Calculated properties

| Crystal | Space group | Theory | Strain at the best simple match to Si(001) [%] |
|---|---|---|---|
| BaAl(BO3)F2 | P-62c, no. 190 | r2SCAN | 13.8 |